DFT results

When monoclinic copper vanadium sulfide Cu3V4S8 (space group Cm) is calculated with HSE, the electron effective mass along the lightest direction is 1.9 m0, the m*_DOS (electrons) is 6.4 m0 and the effective conduction band density of states (300 K) is 4e+20 cm⁻³.
We ran HSE on tetragonal barium chromium sulfide BaCrS2 (space group P4/nmm) and found that its electron effective mass along the lightest direction is 0.72 m0, its m*_DOS (electrons) is 2.4 m0, its effective conduction band density of states (300 K) is 9.5e+19 cm⁻³, its hole eff. mass is 2.2 m0, its smallest eigenvalue of the hole effective mass tensor is 1.7 m0 and its m_h* in the heaviest direction is 4.6 m0.